Formula & Space group & System & Functional & Nearest-neighbour Li–O distance, charge state +1 [Å] & Nearest-neighbour Li–O distance, charge state 0 [Å] \\
\hline
ordered Hf$_{0.5}$Zr$_{0.5}$O$_{2}$ & P2$_{1}$, No. 4 & lithium interstitial, ordered alloy & DD-RSH-CAM & 1.77 & 1.79 \\